DFT results

With ωB97M-V//ωB97X-D3(BJ), we obtain for gaseous TaO2 (name: tantalum dioxide) (remark: not checked against measurements) a vertical ionization energy of 8.69 eV, an adiabatic ionization potential of 8.60 eV, an EA_vert of 2.27 eV, an adiabatic electron affinity of 2.30 eV and an anion vertical electron detachment energy (VEDE) of 2.38 eV.